| Formula | Case | Functional | ΔE$_{sub}$ [eV] |
|---|---|---|---|
| InN | lead-on-indium substitution, substitution level 1/18 | MACE-MPA-0 (machine-learned potential) | 1.7 |